Computed values

In the lab, undoped KTa0.5Nb0.5O3 (alloy) shows a band gap of 3.6 eV. According to DFT-PBE, a neutral K vacancy in K2TaNbO6 (space group P4/mmm) (30-atom cell) has a calculated widest gap near the Fermi level of 1.658 eV and a calculated gap between filled and empty levels of 0.000 eV.
At the hybrid DFT (HSE06) level, P substituting for Se (site 1 of 3) in InGa3Se3S (space group P3m1) (1 in 12) shows a calculated widest gap near the Fermi level of 1.032 eV and a calculated gap between filled and empty levels of 0.000 eV.